Simulation summary

the reaction SiH4* → SiH3* + H* on Si-terminated tetragonal MoSi2(112) precovered with 2.4 (CH3)3CN per nm² (1.65 nm² of surface per periodic cell) was studied in rev-vdW-DF2 (remark: this method missed its lab check on clean surfaces' barriers), where its reaction barrier measured from the adsorbed reactant equals 1.01 eV, its reverse activation barrier from the separately adsorbed products equals 1.81 eV and its energy of the activated complex relative to the reactant in the gas phase equals 0.75 eV.